We ran transition-state theory on r²SCAN-D4//PBE0-D3(BJ) on the gas-phase reaction RuBr3 + SiH4 → RuHBr2 + SiH3Br (remark: not checked against measurements; oxidative addition wasn't searched) and found that its log10 of the pseudo-first-order rate coefficient (s⁻¹) at 200 °C under 100 Pa of the co-reactant is 3.4, its log10 of the pseudo-first-order rate coefficient (s⁻¹) at 300 °C under 100 Pa of the co-reactant is 3.3 and its log10 of the pseudo-first-order rate coefficient (s⁻¹) at 400 °C under 100 Pa of the co-reactant is 3.3.

When the gas-phase reaction Ru(EtCp)2 → Ru(EtCp) + EtCp is calculated with r²SCAN-D4//PBE0-D3(BJ) (remark: not checked against measurements), the bond dissociation enthalpy, ΔH_298 is 566.2 kJ mol⁻¹.

We ran ωB97X-D3(BJ) on gaseous Ru(CO)4(PF3)⁺ (doublet, cation of: tetracarbonyl(trifluorophosphine)ruthenium) and found that its net atomic charge of ruthenium in the Hirshfeld scheme is 0.25 e, its Hirshfeld charge on each CO ligand is 0.13 e, its PF3 Hirshfeld charge is 0.21 e, its Hirshfeld atomic spin population of ruthenium is 0.59, its ρ$_{spin}$ per CO ligand (Hirshfeld) is 0.08 and its Hirshfeld spin population on the trifluorophosphine ligand is 0.09.

We ran a collision-limit estimate on PBE0-D3(BJ) on the gas-phase reaction BHF2 → BHF + F (remark: not checked against measurements) and found that its log10 of the upper limit to the high-pressure-limit rate constant (s⁻¹) at 200 °C is -60.1, its log10 of the upper limit to the high-pressure-limit rate constant (s⁻¹) at 300 °C is -46.5 and its log10 of the upper limit to the high-pressure-limit rate constant (s⁻¹) at 400 °C is -37.0.

When In ad-cluster of 3 atoms on Si(111) with full H termination, one H to each top Si atom (most stable cluster geometry obtained, surface reaction not included) is calculated with r²SCAN+rVV10 (remark: this method missed its lab check; rests on an intact structure that is metastable against reacting with the surface), the energy gain per atom on clustering of isolated adatoms (positive if clustering is favourable) is 0.48 eV, the energy required to detach a single atom from the cluster onto the bare surface as an isolated adatom is 0.89 eV and the E$_{bind}$ per atom, free-atom reference (positive = stable) is 1.24 eV.

We ran PBEsol ΔSCF on r²SCAN+rVV10 geometries on an O atom (bonded to C and Si; O-C 1.42 Å, O-Si 1.64 Å) of intact adsorbed Si(OEt)4 on a-HfO$_{2}$ (6.7 OH/nm²) (at a coverage of 0.84/nm²) (remark: its lab check passed, but had no case like this; one small patch, and a learned potential made the glass; a bond of the surface opens) and found that its O 1s binding energy (referenced to the vacuum level of the adsorbate-free surface, calibrated to one measured line) is 536.83 eV and its O 1s binding energy shift relative to the substrate peak is 2.32 eV.

We ran r²SCAN-D4//ωB97X-D3(BJ) on vapor-phase SiH$_{2}$(SH) splitting into neutral SiH$_{2}$ and SH fragments (remark: not checked against measurements) and found that its bond dissociation energy at 0 K is 3.17 eV.

When Mo(C$_{6}$H$_{6}$)$_{2}$ on a (2×1)-O overlayer at threefold hollows on Mo(110), θ_O = 1/2 ML (molecular adsorption, coverage 0.89 nm⁻²) is calculated with r²SCAN+rVV10 (remark: at best metastable, as a reacted form is lower in r2SCAN+rVV10), the q$_{ads}$ (Bader, net) is 0.47 e, the adsorbate-induced work function change is -2.17 eV and the size of the Hirshfeld-partitioned spin moment on the adsorbed species is 0.51 μ_B.

When Sb on Ge's site in free-standing monolayer GeSe (puckered) is calculated with r²SCAN+rVV10 (remark: the same atoms are lower as another defect; an unsure charge correction; such values missed their lab check), the (1−/2−) level relative to the valence band maximum is 2.03 eV, the (1−/2−) level's depth below the conduction band minimum is -0.43 eV and the absolute (-1/-2) transition level (vacuum level = 0) is -2.96 eV.

We ran r²SCAN+rVV10 on an orthorhombic (Pca2_1) Hf$_{0.5}$Zr$_{0.5}$O$_{2}$(001) ferroelectric capacitor with Ti-terminated TiN(111) electrodes at zero bias (8 cation planes thick, ordered alloy, at +2% biaxial strain, rock-salt TiN strained to fit the film, abrupt single-domain model, polarization counted from cubic fluorite, at the interface that the polarization points toward) (remark: not checked against measurements; the film reconstructed here) and found that its surface density of contacts between the film's O and the electrode's Ti is 21.8 per nm², its minimum d(O–Ti) across the interface (film O, electrode Ti) is 2.04 angstrom, its average O(film)–Ti(electrode) bond length is 2.17 angstrom, its surface density of contacts between the film's Zr and the electrode's Ti is 12.1 per nm², its minimum d(Zr–Ti) across the interface (film Zr, electrode Ti) is 2.82 angstrom and its average Zr(film)–Ti(electrode) bond length is 3.20 angstrom.

When the B_Co defect 0.9 Å beneath the Co/Si-terminated (100) surface of CoSi (B shifts off the site during geometry optimization) is calculated with RPBE on rescaled rev-vdW-DF2 geometries (remark: the same calculation in rev-vdW-DF2 missed its lab check on pure metals), the impurity segregation energy, E(this site) − E(same site type 4.3 Å deep) is -0.91 eV.

We ran r²SCAN on a carbon–nitrogen defect pair ($\mathrm{C_{Al}}$–$\mathrm{N_{O}}$) in α-Al$_{2}$O$_{3}$ (q = 0) and found that its q$_{Bader}$(O) averaged over 2 atoms 1.8 Å from the defect center is -1.40 e, its Bader partial charge q on one aluminum atom lying 2.3 Å from the defect center is 2.50 e, its q$_{Bader}$(Al) averaged over 2 atoms 2.5 Å from the defect center is 2.50 e, its q$_{Bader}$(O) averaged over 2 atoms 2.6 Å from the defect center is -1.67 e, its q$_{Bader}$(O) averaged over 2 atoms 2.7 Å from the defect center is -1.64 e and its Bader partial charge q on one oxygen atom lying 2.8 Å from the defect center is -1.68 e.

We ran r²SCAN on a free-standing (110) nanofilm (thickness 0.85 nm) of IrAl in Pm$\bar{3}$m, #221 (decomposed using atomic-sphere projections, conduction along [001] at 300 K, film of 4 atomic planes) and found that its G$_{layer}$/G$_{total}$ (ballistic, layer 1 from the top, Al/Ir) is 29.5 % and its G$_{layer}$/G$_{total}$ (ballistic, layer 2 from the top, Al/Ir) is 20.5 %.

We ran ωB97X-D3(BJ) on gaseous InMe2(NEt2) (name: (diethylamido)dimethylindium) and found that its In–C distance (center to ligand) is 2.139 angstrom, its R_In–N is 2.024 angstrom, its angle C-In-C is 133 degrees and its carbon–indium–nitrogen angle is 113 degrees.

When the ligand transfer O* + NbF5 → O-NbF4* + F*, which hands F to a top Ti atom (originally bonded to 5 O) on bare rutile TiO2(110) (1.15 nm² cell) is calculated with rev-vdW-DF2//r²SCAN+rVV10 (remark: not checked against measurements; a higher saddle may lie on the way; sensitive to the slab's thickness), the E$_{a}$ from the adsorbed state is 0.00 eV, the energy of the TS referenced to the separated reactants is -1.54 eV, the activation energy of the reverse reaction is 0.14 eV and the effective barrier, defined as the largest rise from any state to a later state is 0.00 eV.

When the elementary step Ru(CH$_{3}$C(O)CC(CH$_{3}$)O)_ad → Ru_ad + CH$_{3}$C(O)CC(CH$_{3}$)O_ad on aluminum-terminated RuAl(100) is calculated with r²SCAN+rVV10//rev-vdW-DF2 (remark: the same calculation in rev-vdW-DF2 missed its lab check), the activation energy from the adsorbed reactant is 0.85 eV.

We ran RPBE//rev-vdW-DF2 on surface decomposition of COOH* to CO$_{2}$* + H* on the Si termination of TiSi$_{2}$(111) in the C54 phase (remark: not checked against measurements) and found that its reaction energy at infinite separation of the adsorbed species is -0.62 eV.

When Mo(NH)(CO)$_{2}$* dissociation to MoN(CO)$_{2}$* and H* on the Mo/N termination of β-Mo$_{2}$N(001) is calculated with rev-vdW-DF2 (remark: this method missed its lab check), the activation energy from the adsorbed reactant is 0.94 eV.

We ran B3LYP-D4/C-PCM on the intermediate in the aqueous cleavage of the Si-Ge bond of SiF3-GeH3 (a cluster model of SiGe) by water (3 further explicit waters, in pure water, associative path; at this point: adduct) and found that its distance between the central Si and the leaving Ge is 2.392 angstrom, its d(Si–O) of the new bond is 1.695 angstrom and its angle between the newly formed bond and the leaving-group bond is 122 degrees.

When the gas-phase dissociative ionization e⁻ + Fe(NO)2 → Fe(NO) + NO⁺ + 2 e⁻ is calculated with B2GP-PLYP-D3(BJ)//ωB97X-D3(BJ) (remark: not checked against measurements; a ground state's spin is unsure), the 0 K thermochemical threshold energy is 11.49 eV.

We ran ωB97M-V/SMD//B3LYP-D4 with 12 explicit outer waters on [Mg(OH)(H$_{2}$O)$_{5}$]+ (solvent: water) (octahedral structure, 2S + 1 = 1) and found that its average total IAO charge on the outer-sphere water molecules is 0.17 e.

We ran PBEsol on r²SCAN geometries on a cobalt-for-niobium substitution in Nb$_{4}$N$_{3}$ in I4/mmm, #139 (energetically preferred inequivalent site, rich-limit μ set by the bulk elements or by vacancies forming spontaneously, secondary compounds excluded) (remark: not checked against measurements) and found that its E$_{sol}$(Co), Nb-rich, μ_Co = E$_{bulk}$(Co) is 2.79 eV and its E$_{sol}$(Co), N-rich, μ_Co = E$_{bulk}$(Co) is 0.75 eV.

We ran rev-vdW-DF2 on the reaction cyclo[CH(SiI)CHCHCHCH]* → cyclo[CH(Si)CHCHCHCH]* + I* on Ni/Si-terminated NiSi(111) (remark: not checked against measurements) and found that its reaction energy at infinite separation of the adsorbed species is -0.63 eV.

We ran r²SCAN+rVV10 on a SnSe$_{2}$ bilayer with antiparallel layers shifting laterally from AbC AcB to AbC BaC stacking order (-4% in-plane biaxial strain, sites labeled bottom to top, uppercase for anions and lowercase for cations) (remark: not checked against measurements) and found that its peak interlayer shear stress τ$_{max}$ is 303 MPa, its second-order 2D elastic constant C$_{11}$ of a single sheet is 95.9 N/m and its second-order 2D elastic constant C$_{12}$ of a single sheet is 28.7 N/m.

When MoF$_{6}$ adsorbed on OH-terminated amorphous InGaZnO$_{4}$ (6.9 OH nm⁻²) (molecular adsorption, coverage 0.86 nm⁻²) is calculated with rev-vdW-DF2//r²SCAN+rVV10 (remark: not checked against measurements; one small patch, and a learned potential made the glass; the surface is metastable, as it has a lower form; at best metastable, as a reacted form is lower in r2SCAN+rVV10; a bond of the surface opens), the adsorption energy, defined as E(adsorbate/surface) − E(surface) − E(free adsorbate) is -1.78 eV.

When the reaction Si-O + H2O → Si-OH + H-O of one molecule with one Si-O bond in densified non-crystalline SiO$_{2}$ (single typical site: bond length 1.61 Å, Si under attack with 4 O neighbors, departing O with 2 Si neighbors and a bond angle of 143°) is calculated with r²SCAN+rVV10 (remark: barely checked against measurements; the glass is a bond-switching model; other bonds change too; probably about 0.2 eV too low, to judge by coupled cluster on molecules; includes the molecule's move from another atom, where it may react more easily), the transition-state energy above the molecule's lowest state beside the bond is 1.24 eV.

When an O atom (bonded to 1 In and 2 Ga; 3.00 Å from the defect) at interstitial H (charge -1; as H on metal; nearest metals Zn at 1.7 Å, Ga at 1.7 Å, Ga at 3.1 Å, Ga at 3.4 Å and Zn at 3.5 Å) in amorphous In-Ga-Zn-O (In:Ga:Zn = 2:2:1) is calculated with r²SCAN (remark: such values missed their lab check; a learned potential made the glass; usually not the lowest form at this charge), the ¹⁷O quadrupole coupling C_Q (eQV_zz/h) is 5.37 MHz and the EFG tensor asymmetry is 0.57.

We ran r²SCAN-D4//ωB97X-D3(BJ) on the gas-phase ion-pair formation e⁻ + Rh(iPr-amd)(CO) → Rh(CO)⁻ + iPr-amd⁺ (rearranged) + e⁻ (iPr-amd: N,N'-diisopropylacetamidinato) (remark: not checked against measurements) and found that its 0 K thermochemical threshold energy is 7.65 eV.

When CC(CF3)O adsorbed on Ir(211) is calculated with RPBE//rev-vdW-DF2 (remark: the same calculation in rev-vdW-DF2 missed its lab check), the reaction energy of formation from gaseous CH$_{4}$, H$_{2}$O, HF and H$_{2}$ is 6.48 eV.

When YVB$_{4}$ in Pbam, #55 (r2SCAN-relaxed structure, c < a < b) is calculated with PBEsol, the G/A (ballistic) across (001) is 0.206 ×10¹⁵ S/m², the G/A (ballistic) across (100) is 0.131 ×10¹⁵ S/m², the G/A (ballistic) across (010) is 0.183 ×10¹⁵ S/m², the G/A (ballistic) across (110) is 0.149 ×10¹⁵ S/m², the G/A (ballistic) across (101) is 0.193 ×10¹⁵ S/m² and the G/A (ballistic) across (011) is 0.207 ×10¹⁵ S/m².

When (SH)_N in free-standing monolayer h-BN is calculated with HSE06 (remark: such sites, shapes and spins missed their lab check), the total spin moment, charge state +1 is 1 μ_B, the total spin moment, charge state 0 is 0.0 μ_B and the total spin moment, charge state -1 is 1 μ_B.

When the surface reaction CH$_{2}$CHCH$_{2}$* → CH$_{2}$CHCH* + H* on the Si-terminated IrSi(011) surface (axes b < a < c) is calculated with optB88-vdW//rev-vdW-DF2 (remark: not checked against measurements), the reaction energy at infinite separation of the adsorbed species is 0.18 eV.